[LAK on r²SCAN geometries] amorphous InGaZnO₄, O atom (bonded to 1 In and 2 Zn; 2.98 Å from the defect) at interstitial H (charge -1; as a hydroxyl; nearest metals Zn at 2.5 Å, Zn at 2.5 Å, Ga at 2.7 Å, In at 2.9 Å and Ga at 3.0 Å) (remark: such values missed their lab check; a learned potential made the glass; it may ionize in a larger cell; metals trap two of the electrons, and in HSE06 such forms are almost never as stable as charge +1): quadrupole coupling C_Q of ¹⁷O = 4.01 MHz